Simulation summary

r²SCAN predicts that trigonal Sr7Ca2 (P-31m) has a site-projected magnetic moment of Ca of -0.03 μB.